At the HSE level, Y3ScAl2N6 in C2/m shows an arithmetic mean of the Voigt and Reuss shear moduli of 106.4 GPa, an isotropic Young's modulus in the Voigt–Reuss–Hill (VRH) scheme of 263.9 GPa, a mixing energy relative to Sc2AlN3 and Y2AlN3 in the C2/m structure of 40.32 meV per atom, a Poisson's ratio (Voigt–Reuss–Hill average) of 0.240, a v_L (polycrystal) of 7.823 km s⁻¹ and a S-wave velocity of the polycrystalline material of 4.576 km s⁻¹.

According to r²SCAN, a (010) film of Mn2GeO4 (about 14 Å thick) (remark: not the ground state) has a max. atomic spin moment m_s of 4.329 μB.

According to r²SCAN+D3(BJ), RuB2 in Pmmn has a DOS within ~0.4 eV of E_F of 0.227 states/eV per atom.

At the r²SCAN level, the (101) NiPt4Co surface in No. 123 (10.5 Å film) shows a work function φ of 4.91 eV.

At the GGA-PBEsol level, a neutral Te vacancy in a sheet of WMoSe2Te2 (36-atom cell) (remark: doubtful) shows an ionization potential (IP) of 5.04 eV.

According to r²SCAN, Ti3Co3RuAl in C2221 has an average distance from Co to its 8 nearest neighbors of 2.577 Å.

According to GGA-PBEsol, In2ZrCl6 in C2/m has a unit-cell parameter a of 12.11 Å, a b-axis lattice constant of 7.019 Å, a c lattice constant of 5.821 Å, a density of 3.581 g/cm^3, a mean distance to the closest neighbouring atom of 2.602 Å and a lattice parameter β (conventional cell) of 91.39 °.

At the HSEsol+SOC level, the (100) Pt2Mo surface in No. 71 (8.2 Å film) shows a work function φ of 5.01 eV.

At the HSE level, the (110) Sn2Ni3Sb surface in No. 63 (5.9 Å film) shows a DOS within ~0.2 eV of E_F of 0.392 states/eV per atom.

At the MS-PBEl level, Mn substituting for Nb in Nb2C in P-3m1 (1 in 18) shows a DOS within ~0.4 eV of E_F of 0.451 states/eV per atom, a spin polarization near E_F of -0.04 % and a max. atomic spin moment m_s of 3.096 μB.

According to DFT-LDA, a (110) thin film of Au4Si (about 8 Å thick) has a work function φ of 4.89 eV.

According to GGA-PBEsol, Sn substituting for P in Sr2P2O7 in C2/m (25% Sn) has a calculated maximum bandgap in the neighbourhood of the Fermi energy of 3.843 eV and a calculated gap between the highest occupied and lowest unoccupied levels of 0.000 eV.

According to GGA-PBEsol, the (100) IrF4 surface in No. 43 (9.4 Å film) has a mean distance to the closest neighbouring atom of 1.874 Å, a geometric slab thickness excluding atomic radii of 10.43 Å and a shortest interatomic distance of 1.833 Å.

At the HSE level, a Cl dopant on a Br site in Bi2ScS4Br in No. 12 (1 in 6) shows a unit-cell parameter a of 12.69 Å, a b-axis lattice constant of 3.827 Å, a c lattice constant of 9.632 Å, an average distance from the dopant site to its 14 nearest neighbors of 3.680 Å and a relative variation of the volume per atom of -0.479 %.

At the r²SCAN level, a neutral Co vacancy (next to 4 Ag, 6 Co and 2 Ni) in Co4Ni3Ag in P2/m (32-atom cell, from the pure elements) shows an energy of formation of 0.57 eV.

According to vdW-DF3-opt1, a neutral vacancy on the Te sublattice (site 1 of 4) in Zn2HgSeTe2 in No. 1 (24-atom cell, from the pure elements) (remark: doubtful: it includes the strain energy of another functional's geometry) has an energy of formation of 1.55 eV.

According to r²SCAN, a Cu dopant on a Zn site in ZnIr2V in No. 123 (1 in 8) has a unit-cell parameter a of 2.818 Å, a c lattice constant of 6.868 Å, an average distance from the dopant site to its 12 nearest neighbors of 2.705 Å and a relative variation of the volume per atom of -0.288 %.

At the HSE level, Al2GaIn3AsSb5 in No. 1 shows a ΔH_f of -0.28 eV per atom.

At the r²SCAN+D3(BJ) level, an In dopant on a Ti site in 1T-TiTe2 in No. 164 (1 in 9) shows a DOS within ~0.4 eV of E_F of 0.440 states/eV per atom.

At the r²SCAN level, IrCo10Ni3 in P3m1 shows a DOS within ~0.4 eV of E_F of 0.818 states/eV per atom, a spin polarization near E_F of -63.79 % and a max. atomic spin moment m_s of 2.070 μB.

According to SCAN+rVV10, the (100) AlNiRuNb surface in No. 119 (8.0 Å film) has a work function φ of 4.50 eV.

According to HISS, the (101) Al5RhRu4 surface in No. 83 (10.8 Å film) has a calculated band gap of 0.00 eV.

At the HSE level, a neutral Ti vacancy in Ti3Te in Pm-3n (32-atom cell, Ti-rich) (remark: doubtful: it includes the strain energy of another functional's geometry) shows an energy of formation of 0.96 eV.

According to HISS, a Ca dopant on a Mg site (next to 4 Mg and 12 Ni) in Ni8YMg3 in No. 160 (1 in 12) has a DOS within ~0.4 eV of E_F of 0.519 states/eV per atom.